Calculated properties

## atomic Cl adsorbed on hydroxylated anatase TiO2(001), with 4.7 terminal OH per nm², surface coverage 0.78 /nm²
r2SCAN+rVV10 results
remark: the real surface's reconstruction is left out
minimum Cl-O distance between adsorbate Cl and surface O: 2.36 angstrom
shortest H···Cl hydrogen-bond distance (surface O-H donor): 2.11 angstrom

## ClF3 adsorbed on hydroxylated rutile SnO2(110), with 4.7 terminal OH and 4.7 bridging OH per nm², coverage 0.78 per nm², intact
r2SCAN+rVV10 results
remark: a bond of the surface opens
minimum Cl-O distance between adsorbate Cl and surface O: 1.98 angstrom
shortest H···F hydrogen-bond distance (surface O-H donor): 1.46 angstrom
largest Cl-F bond length change, adsorbed minus free molecule: 0.247 angstrom

## Cl2 adsorbed on the hydroxylated (10-10) surface of wurtzite ZnO carrying 3.0 terminal OH, 3.0 bridging OH and 3.0 H2O per nm², adsorbed as the whole molecule, 0.75 per square nanometre
r2SCAN+rVV10 results
minimum Cl-O distance between adsorbate Cl and surface O: 2.26 angstrom
shortest H···Cl hydrogen-bond distance (surface O-H donor): 2.17 angstrom
largest Cl-Cl bond length change upon adsorption: 0.133 angstrom

## ClF3 adsorbed on α-quartz SiO2(0001) with 9.7 geminal silanols per nm², coverage 0.70 per nm², intact
r2SCAN+rVV10 results
minimum Cl-O distance between adsorbate Cl and surface O: 2.35 angstrom
shortest H···F hydrogen-bond distance (surface O-H donor): 1.68 angstrom
largest Cl-F bond length change, adsorbed minus free molecule: 0.102 angstrom